DFT results

With HSE06 on r2SCAN geometries, we obtain for an O atom (bonded to 2 In and 1 Ga; 3.62 Å from the defect) at interstitial H (charge -1; as a hydroxyl; nearest metals In at 2.6 Å, In at 2.8 Å, Ga at 2.9 Å, Ga at 3.0 Å and Ga at 3.4 Å) in amorphous In-Ga oxide (In:Ga = 1:2) (remark: such values missed their lab check; a learned potential made the glass; metals trap two of the electrons, and in HSE06 such forms are almost never as stable as charge +1) a ¹⁷O quadrupole coupling C_Q (eQV_zz/h) of 5.17 MHz. With RPBE on r2SCAN geometries, we obtain for the recoil ejection of Br from the surface of clean Mo(110) surface after addition of 4.8 Br/nm² (outermost surface Br, 3-fold coordinated to Mo, kicked straight out along the normal, lateral cell area 0.84 nm², 0 K) (remark: the same calculation in r2SCAN missed its lab check on differences between elements' cohesive energies) a vertical dissociation energy for removing a neutral bromine atom at fixed geometry of 3.49 eV. Calculations on HF adsorbed on bare zinc-blende ZnS(110) (adsorbed without dissociation, 0.82/nm²) with rev-vdW-DF2//r2SCAN+rVV10 (remark: the same calculation in r2SCAN+rVV10 missed its lab check) yield an adsorption energy E_ads (negative = exothermic) of -0.52 eV. Calculations on the reaction GeH3(g) → GeH2(g) + H(g) with B2GP-PLYP-D3(BJ)//ωB97X-D3(BJ) (remark: not checked against measurements) yield a bond dissociation energy (BDE) at 0 K of 2.41 eV. Calculations on the attack of aqueous HO2⁻ on the Si model cluster SiH2(SiH3)-SiH3 that splits the Si–Si bond while preserving the anion's O–O linkage (3 added explicit waters, c(etchant) = 1 mol/L, along the associative path) with ωB97M-V/SMD//B3LYP-D4 (remark: this method missed its lab check; the change with temperature is unreliable; rough, as its top isn't a saddle) yield a largest free energy barrier at 80 °C measured from the reactants or any preceding minimum of 71.2 kJ/mol and a common logarithm of the transition-state theory (TST) rate per bond per second in 1 molar etchant at 80 °C of 2.3. Calculations on tetragonal P42/nmc ZrO2 with Sc substituting 6.25% of the cation sites and charge-compensating vacancies on 1.56% of the O sites (on a (001) polar-phase template at -3% epitaxial strain, in its own energetically favored orientation, one Zr30Sc2O63 quasirandom configuration) with HSE06 on r2SCAN+rVV10 geometries (remark: the same calculation in r2SCAN+rVV10 missed its lab check) yield a total energy relative to the ferroelectric orthorhombic (Pca2_1) film of -20.6 meV per formula unit. Calculations on monoclinic HfO2 (P21/c) with RPBE//rev-vdW-DF2 (remark: on a k-mesh that can miss the band edges) yield a theoretical energy gap of 4.16 eV. In the lab, HfO2 (P21/c) shows a band gap of 5.8 eV (monoclinic). With LAK on r2SCAN geometries, we obtain for an In atom (with a share of the trapped electrons; neighbours O at 2.07, 2.12, 2.20, 2.39 and 2.51 Å; nearest metal In at 2.87 Å; 1.84 Å from the defect) at an O vacancy (charge 0; the missing O was bonded to 4 In; nearest metals In at 1.6 Å, In at 1.8 Å, In at 2.2 Å, In at 2.5 Å and In at 3.6 Å) in amorphous In2O3 (remark: such values missed their lab check, which had only other elements; a learned potential made the glass) a ¹¹⁵In quadrupolar coupling constant C_Q of -249 MHz and an asymmetry parameter of the nuclear quadrupole interaction of 0.44. Calculations on dissociative electron attachment to gas-phase SnH2(PH3) giving SnH(PH3)⁻ (a weakly bound complex of fragments) + H with r2SCAN-D4//ωB97X-D3(BJ) (remark: not checked against measurements; a ground state's spin is unsure) yield a thermochemical reaction threshold ΔE(0 K) of 1.81 eV. With PBE0-D3(BJ)//ωB97X-D3(BJ), we obtain for gaseous RuF6 (name: ruthenium hexafluoride) (remark: the singlet is spin-contaminated, so the true gap is probably about twice this) a ΔE_elec(singlet − triplet) of 0.30 eV. With DD-PBE0, we obtain for a substitutional nitrogen impurity (N_O) in amorphous In-Ga-Zn-O of composition In:Ga:Zn = 2:1:3 (O site originally coordinated by two Zn at 1.94 and 1.97 Å and two In at 2.12 and 2.27 Å) (remark: a learned potential made the glass; not checked against measurements, and a related check on crystals missed; a single hole may be bound too weakly; one site in one model) a (+/0) defect level below the bottom of the conduction band of 1.12 eV, a (0/-) defect level below the bottom of the conduction band of 1.15 eV, a (+/0) defect level above the top of the valence band of 1.90 eV and a (0/-) defect level above the top of the valence band of 1.87 eV. Calculations on the gas-phase dissociative electron attachment e⁻ + Li(dmae) → Li + dmae⁻ (dmae: 2-dimethylaminoethoxo) with B2GP-PLYP-D3(BJ)//ωB97X-D3(BJ) (remark: not checked against measurements) yield a thermochemical reaction threshold ΔE(0 K) of 2.51 eV. With harmonic transition-state theory on optB88-vdW//rev-vdW-DF2, we obtain for the reaction Ti(CH3CH(CH3)O)2(NH2)* → Ti(CH3CH(CH3)O)2* + NH2* on N/Ti-terminated TiN(100) (remark: the same calculation in rev-vdW-DF2 missed its lab check on barriers) a log₁₀ of the forward rate constant kf (s⁻¹) at 200 °C of -0.6, a log₁₀ of the forward rate constant kf (s⁻¹) at 300 °C of 1.8, a log₁₀ of the forward rate constant kf (s⁻¹) at 400 °C of 3.4 and a log10 of the reverse reaction rate per site in s⁻¹ at unit coverages and 300 °C of 9.7. Calculations on the second transition state in the aqueous cleavage of the Si-O bond of Si(NH2)(OH)2-OSiH3 (a cluster model of silicon oxynitride) by acid hydrolysis with H3O⁺ (3 further explicit waters, etchant at 1 mol/L, associative path; at this point: H transfer) with B3LYP-D4/C-PCM yield a silicon–oxygen separation along the bond to the leaving group of 1.647 Å and an imaginary frequency magnitude of 421 cm⁻¹. Calculations on an O atom (bonded to 1 In and 2 Ga; 3.70 Å from the defect) at an O vacancy holding one H (charge +1; as H on metal; the missing O was bonded to 1 In and 3 Ga; nearest metals Ga at 2.0 Å, In at 2.3 Å, Ga at 2.4 Å, Ga at 2.9 Å and In at 3.6 Å) in amorphous In-Ga oxide (In:Ga = 1:5) with DFT-r2SCAN (remark: such values missed their lab check; a learned potential made the glass) yield a ¹⁷O quadrupole coupling C_Q (eQV_zz/h) of 5.79 MHz and an asymmetry parameter of the nuclear quadrupole interaction of 0.16. Calculations on gaseous GaMe2(NSi2H6)⁻ (doublet, anion of: (disilylamido)dimethylgallium) with ωB97X-D3(BJ) yield a central atom–ligand distance d(Ga–C) of 2.027 Å, a r(Ga-N) of 1.998 Å, a C–Ga–C angle of 112 degrees and a C-Ga-N bond angle of 106 degrees. With rev-vdW-DF2, we obtain for CH3C(O)NC on the (0001) surface of cobalt (remark: this method missed its lab check) a formation energy referenced to gas-phase CH4, NH3, H2O and H2 of 3.48 eV. Calculations on Cl on O's site next to a vacancy of O in MgO (Fm-3m) (in the lowest form on its migration path) with DFT-HSE06 (remark: a rival form or path lies close; not checked against measurements) yield a minimum principal component of the elastic dipole tensor, charge state +3, Fermi level at the valence band maximum (positive for expansion) of 22.5 eV, a middle principal elastic dipole moment at charge +3, Fermi level at VBM (sign convention: positive expands the crystal) of 23.2 eV and a highest principal component of the elastic dipole tensor, P_max (charge state +3, Fermi level at the valence band maximum, positive for expansion of the host) of 26.3 eV. With ωB97M-V//ωB97X-D3(BJ), we obtain for the gas-phase dissociative ionization e⁻ + Mo(O2CH) → Mo⁺ + O2CH + 2 e⁻ (remark: not checked against measurements) a thermochemical reaction threshold ΔE(0 K) of 10.71 eV. With DFT-r2SCAN, we obtain for an O atom (neighbours Ga at 1.83 Å (which has 4 O), Zn at 2.05 Å (4 O), In at 2.15 Å (6 O); H at 2.27 Å; 2.27 Å from the defect) at interstitial H (charge 0; as H on metal; nearest metals In at 1.9 Å, Ga at 2.0 Å, Zn at 2.4 Å, In at 3.5 Å and Zn at 3.6 Å) in amorphous InGaZnO_x (In/Ga/Zn molar ratio 3/1/1) (remark: a learned potential made the glass; the structure isn't a minimum in HSE06; this form is never the stable one in HSE06) a s-orbital spin population in the atom's PAW sphere of 0.002 electrons and an atomic p spin population (PAW sphere) of 0.067 electrons. Calculations on the band of the Si-C stretch of CH3 bonded to Si (mixed with the skeletal bend at Si bonded to C, two N and O; one mode per cell) at the reacting site after the step O-H* + SiMe2(NMe2)2 → O-SiMe(NMe2)2* + CH4 on a-SiO2 with 4.1 surface OH sites per nm² (A_cell = 1.5 nm²) with rev-vdW-DF2 (remark: such values missed their lab check in r2SCAN+rVV10; one small patch, and a learned potential made the glass; the product may have lower forms) yield an ω_harm of 748 cm⁻¹. Calculations on Ru vacancy in RuSi (Pm-3m) with r2SCAN + defect scattering theory (remark: not checked against measurements; may not be converged with the cell's size) yield a residual resistivity increase per at.% of defects, dilute limit of 3.99 μΩ cm per at.%. Calculations on the reaction SiMe3(NEt2) → SiMe3* + NEt2* (SiMe3(NEt2) = (diethylamino)trimethylsilane) on clean (111) surface of copper (slab cell with a surface area of 0.88 nm²) with optB88-vdW//r2SCAN+rVV10 (remark: r2SCAN+rVV10 missed its lab check on barriers; crowded by its periodic images) yield a reaction barrier from the adsorbed state of 2.09 eV and an ETS − E(separated reactants) of 1.22 eV. With RPBE//rev-vdW-DF2, we obtain for the dissociation of SiCl3CH3* into SiCl2CH3* and Cl* on Si-terminated hexagonal MoSi2(10-11) a transition-state energy referenced to the vapor-phase reactant of 1.37 eV. With rev-vdW-DF2, we obtain for the reaction cyclo[C(CH2CH3)CH2CH2CH2CH2]* → cyclo[C(CH2CH3)CH2CH2CH2CH]* + H* on Al/Ir-terminated IrAl(110) a carbon-hydrogen distance in the activated complex (bond being broken) of 1.56 Å, an imaginary frequency of the transition state (magnitude, rigid slab) of 772 cm⁻¹, a net Bader charge of the adsorbate at the transition state of -0.23 e and a ΔZPE‡ (forward) of -0.11 eV. With DFT-PBEsol, we obtain for Hf substituting for Si (Hf_Si) in TiSi2 (Fddd) (a < b < c) (remark: not checked against measurements) a formation energy relative to the most stable Hf site in the extreme Ti-rich limit, where a native defect has zero formation energy of 0.09 eV, a formation energy relative to the most stable Hf site in the extreme Si-rich limit, where a native defect has zero formation energy of 5.38 eV and a relative formation energy of Hf (most stable site = 0) at chemical potentials midway between the two limits of 2.74 eV. Calculations on Zn on Ga's site at the antiphase boundary on (110) in GaAs (F-43m) (after sliding sideways from the ideal structure, charge -1) with r2SCAN (VASP) (remark: not checked against measurements) yield an E_seg at the site nearest the fault plane, negative for binding of 0.242 eV and a ΔE_seg (most favorable site near the fault, negative = segregation favored) of -0.053 eV. With B2GP-PLYP-D3(BJ)//ωB97X-D3(BJ), we obtain for gaseous CoMe⁻ (quartet, anion of: methylcobalt) (remark: the doublet is spin-contaminated, so the true gap may differ much; a ground state's spin is unsure) a doublet–quartet electronic energy gap (ED − EQ) of -0.17 eV. Calculations on a free-standing (112) film of 6 cation layers cut from anatase (I41/amd) TiO2 (with 3 HF taken up on each face per 29 Å² cell) with r2SCAN+rVV10 (remark: not checked against measurements; some molecules are loosely bound and turn easily; sensitive to the arrangement of H; the k-mesh can miss a band edge) yield an IP (average of both sides) of 8.12 eV, an electron affinity averaged over both surfaces of 5.30 eV and a theoretical energy gap (counting any surface states) of 2.81 eV. Calculations on wurtzite AlN:Si with 6.25% cation-site substitution and 2.08% of cation sites vacant for charge compensation ((0001) layer biaxially strained by +1%, one Al44Si3N48 quasirandom cell, no configurational averaging) with r2SCAN+rVV10 yield a mass per unit volume of 3.219 g/cm³, an effective polar phonon frequency normal to the c axis of 654 cm⁻¹ and an effective polar phonon frequency for E ∥ c of 602 cm⁻¹. Calculations on a freestanding [111]-oriented nanowire, 1.06 nm in diameter, of Rh (Fm-3m) (42 atoms per unit cell) with RPBE on rescaled r2SCAN geometries (remark: functionals differ widely on its moments) yield a largest local magnetic moment on any atom of 0.76 μB, a lowest site magnetic moment (largest moment taken as positive) of -0.73 μB and a sum of local magnetic moments per 42-atom cell of 3.20 μB. With DFT (LDA), we obtain for monoclinic (P21/c) HfO2 with Gd on 12.5% of the cation sites and Ta on 12.5% of the cation sites (stress-free, one quasi-random Hf24Gd4Ta4O64 cell) (remark: not checked against measurements) a total energy difference with respect to the polar Pca2_1 polymorph of -25.9 meV per formula unit.